Computed values

Q: What does RPBE//rev-vdW-DF2 give for Al/Sc-terminated Al3Sc(111) with adsorbed OSiO (remark: the same calculation in rev-vdW-DF2 missed its lab check)?
A: The formation energy (against H2O(g), SiH4(g) and H2(g)) is -2.13 eV.

Task: estimate the transition-state theory on rev-vdW-DF2//r²SCAN+rVV10 result for the reaction Mg (adatom) + Ga (top layer) → Mg (top layer) + Ga (adatom) (an adatom's exchange into the top layer) on clean GaAs (110) (1.35 nm² supercell) (remark: not checked against measurements).
Answer: log10 of the rate constant of crossing the barrier in s⁻¹ (400 °C) 6.0, log10 of the rate constant of crossing the barrier in s⁻¹ (550 °C) 7.3 and log10 of the rate constant of crossing the barrier in s⁻¹ (700 °C) 8.2

Q: What does r²SCAN with HSE06 band edges + a polaron self-interaction correction give for Sr on Si's site in β-Si3N4 in P63/m (remark: the host's gap may be too narrow)?
A: The transition level above valence band (-1/-2) is 2.63 eV and the transition level below conduction band (-1/-2) is 3.14 eV.

Task: estimate the DFT (PBEsol) result for a single Ir adatom on Si(111), with one CH3 on each top Si atom (not reacted with the substrate) (remark: the same calculation in r2SCAN+rVV10 missed its lab check; may include a change of the surface itself; an atom lies within the surface; rests on an intact structure that is metastable against reacting with the surface).
Answer: binding energy against the free atom (positive if bound) 4.87 eV

Q: What does r²SCAN+rVV10 give for the reaction O-H* + Mo(PhEt)2 → O-Mo(PhEt)(PhEt·H)* (Mo(PhEt)2 = bis(ethylbenzene)molybdenum) at a full inhibitor layer of acetylacetone (enol) (bound by Hacac + OH* → C5H7O2* + H2O; 3.6 per nm²), less one molecule per cell, on amorphous Al2O3 with 7.2 OH per nm² (1.11 nm² cell) (remark: an unconfirmed saddle; one patch of a glass that a learned potential made; the slab has a lower form)?
A: The reacting H-C distance at the transition state is 1.34 Å, the reacting Mo-O distance at the transition state is 2.08 Å, the reacting O-H distance at the transition state is 1.36 Å and the reacting Mo-C distance at the transition state is 2.23 Å.

Task: estimate the harmonic transition-state theory on r²SCAN+rVV10//rev-vdW-DF2 result for the reaction CHNC(CH3)NC* → CNC(CH3)NC* + H* on Co/Si-terminated CoSi(100) (remark: the same calculation in rev-vdW-DF2 missed its lab check on barriers; the slab's lower magnetic state isn't used).
Answer: log10 of the forward rate constant in s⁻¹ (200 °C) 6.6, log10 of the forward rate constant in s⁻¹ (300 °C) 7.9, log10 of the forward rate constant in s⁻¹ (400 °C) 8.8 and log10 of the backward rate constant in s⁻¹ (300 °C, per site at unit coverages) 9.1

Task: estimate the r2SCAN meta-GGA result for a Zn atom (bonded to 5 O; to 4 O without the defect; 3.63 Å from the defect) at interstitial H (charge -1; as H on metal; nearest metals Zn at 1.7 Å, Ga at 1.8 Å, Zn at 2.2 Å, Ga at 2.9 Å and Ga at 3.1 Å) in amorphous InGaZnO4 with a low mass density of 5.53 g cm⁻³ (remark: such values missed their lab check; a learned potential made the glass; usually not the lowest form at this charge).
Answer: quadrupole coupling C_Q of ⁶⁷Zn -25.1 MHz and field-gradient asymmetry η 0.24

Q: What does harmonic transition-state theory on optB88-vdW//rev-vdW-DF2 give for the reaction MoH2(EtCp)2* + O* → MoH2(cyclo[C(CHCH3)CHCHCHCH])(EtCp)* + OH* on Mo(110) (remark: the same calculation in rev-vdW-DF2 missed its lab check on barriers)?
A: The log10 of the forward rate constant in s⁻¹ (200 °C, per site at unit coverages) is -1.6, the log10 of the forward rate constant in s⁻¹ (300 °C, per site at unit coverages) is 0.9, the log10 of the forward rate constant in s⁻¹ (400 °C, per site at unit coverages) is 2.6 and the log10 of the backward rate constant in s⁻¹ (300 °C, per site at unit coverages) is 5.0.